Simulation summary

| crystal | space group | method | result |
|---|---|---|---|
| ScTi5Ga3 | P63/mcm | r2SCAN meta-GGA | electron occupation of the 3d subshell per scandium atom 1.9; centroid of the occupied Sc 3d PDOS (E_F = 0) -1.46 eV; electron occupation of the 3d subshell per titanium atom 2.9; centroid of the occupied Ti 3d PDOS (E_F = 0) -1.40 eV; electron occupation of the 4s subshell per gallium atom 1.2; centroid of the occupied Ga 4s PDOS (E_F = 0) -6.81 eV |
| Sc3PdCu2Al3 | P-62m | r2SCAN meta-GGA | electron occupation of the 3d subshell per scandium atom 1.9; centroid of the occupied Sc 3d PDOS (E_F = 0) -1.82 eV; electron occupation of the 4d subshell per palladium atom 9.3; centroid of the occupied Pd 4d PDOS (E_F = 0) -4.10 eV; electron occupation of the 3d subshell per copper atom 9.7; centroid of the occupied Cu 3d PDOS (E_F = 0) -3.49 eV |
| RbInW2O8 | P-3m1 | r2SCAN meta-GGA | electron occupation of the 4p subshell per rubidium atom 6.0; occupied Rb 4p band center relative to the valence band maximum -7.88 eV; electron occupation of the 5s subshell per indium atom 0.4; occupied In 5s band center relative to the valence band maximum -5.56 eV; electron occupation of the 5p subshell per indium atom 0.7; occupied In 5p band center relative to the valence band maximum -3.80 eV |
| AcYGeO5 | C2/c | r2SCAN meta-GGA | electron occupation of the 4d subshell per yttrium atom 1.2; occupied Y 4d band center relative to the valence band maximum -2.25 eV; electron occupation of the 6d subshell per actinium atom 1.0; occupied Ac 6d band center relative to the valence band maximum -2.42 eV; electron occupation of the 5f subshell per actinium atom 0.4; occupied Ac 5f band center relative to the valence band maximum -1.84 eV |
| SrPuB2O6 | R-3 | r²SCAN+U | electron occupation of the 6d subshell per plutonium atom 1.4; occupied Pu 6d band center relative to the valence band maximum -3.83 eV; electron occupation of the 5f subshell per plutonium atom 4.7; occupied Pu 5f band center relative to the valence band maximum -1.25 eV; electron occupation of the 2p subshell per boron atom 1.0; occupied B 2p band center relative to the valence band maximum -4.62 eV |
| Sr6As2PN | P21/c | r²SCAN+rVV10 | electron occupation of the 4s subshell per arsenic atom 1.8; occupied As 4s band center relative to the valence band maximum -9.12 eV; electron occupation of the 4p subshell per arsenic atom 4.9; occupied As 4p band center relative to the valence band maximum -1.05 eV; electron occupation of the 3p subshell per phosphorus atom 5.0; occupied P 3p band center relative to the valence band maximum -0.75 eV |
| Mg3ZrRh4 | P4/mmm | r2SCAN meta-GGA | electron occupation of the 4d subshell per zirconium atom 3.0; centroid of the occupied Zr 4d PDOS (E_F = 0) -2.78 eV; electron occupation of the 4d subshell per rhodium atom 8.7; centroid of the occupied Rh 4d PDOS (E_F = 0) -2.17 eV |
| ordered Mg2.5Zn0.5In | P63/mmc | r2SCAN meta-GGA | electron occupation of the 3d subshell per zinc atom 10; centroid of the occupied Zn 3d PDOS (E_F = 0) -7.87 eV; electron occupation of the 5s subshell per indium atom 1.6; centroid of the occupied In 5s PDOS (E_F = 0) -6.08 eV; electron occupation of the 5p subshell per indium atom 3.9; centroid of the occupied In 5p PDOS (E_F = 0) -2.38 eV |
| Sc3S4 | I4/mmm | r2SCAN meta-GGA | electron occupation of the 3d subshell per scandium atom 1.8; electron occupation of the 3p subshell per sulfur atom 4.8; centroid of the occupied S 3p PDOS (E_F = 0) -4.28 eV |
| Cr2GdNaO8 | I-4m2 | r2SCAN meta-GGA | electron occupation of the 5d subshell per gadolinium atom 1.1; occupied Gd 5d band center relative to the valence band maximum -2.75 eV; electron occupation of the 4f subshell per gadolinium atom 7.1; occupied Gd 4f band center relative to the valence band maximum -2.21 eV; electron occupation of the 3d subshell per chromium atom 3.9; occupied Cr 3d band center relative to the valence band maximum -3.65 eV |
| La5Si3P | P63/mcm | r2SCAN meta-GGA | electron occupation of the 5d subshell per lanthanum atom 2.0; electron occupation of the 4f subshell per lanthanum atom 0.2; centroid of the occupied La 4f PDOS (E_F = 0) -1.21 eV; electron occupation of the 3p subshell per silicon atom 3.1; centroid of the occupied Si 3p PDOS (E_F = 0) -1.28 eV; electron occupation of the 3p subshell per phosphorus atom 3.7 |
| Cs2Pu2Cl7 | Cmmm | r²SCAN+U | electron occupation of the 5p subshell per cesium atom 6.0; centroid of the occupied Cs 5p PDOS (E_F = 0) -10.04 eV; electron occupation of the 6d subshell per plutonium atom 1.2; electron occupation of the 5f subshell per plutonium atom 5.6; centroid of the occupied Pu 5f PDOS (E_F = 0) -1.39 eV; electron occupation of the 3p subshell per chlorine atom 5.5 |
| In5AgRh4 | P4/mmm | r2SCAN meta-GGA | electron occupation of the 5p subshell per indium atom 2.1; centroid of the occupied In 5p PDOS (E_F = 0) -4.17 eV |
| CaGeSe2 | Pm | r²SCAN+rVV10 | electron occupation of the 4s subshell per germanium atom 1.9; occupied Ge 4s band center relative to the valence band maximum -6.94 eV; electron occupation of the 4p subshell per germanium atom 2.0; electron occupation of the 4p subshell per selenium atom 4.9; occupied Se 4p band center relative to the valence band maximum -2.85 eV |
| K2Cd2S3O12 | P212121 | r2SCAN meta-GGA | electron occupation of the 3p subshell per potassium atom 6.0; occupied K 3p band center relative to the valence band maximum -10.97 eV; electron occupation of the 4d subshell per cadmium atom 10; occupied Cd 4d band center relative to the valence band maximum -5.86 eV; electron occupation of the 3p subshell per sulfur atom 1.2; occupied S 3p band center relative to the valence band maximum -5.90 eV |
| V3Mo7 | C2/m | r2SCAN meta-GGA | electron occupation of the 3d subshell per vanadium atom 3.8; centroid of the occupied V 3d PDOS (E_F = 0) -1.78 eV; electron occupation of the 4d subshell per molybdenum atom 5.2; centroid of the occupied Mo 4d PDOS (E_F = 0) -2.56 eV |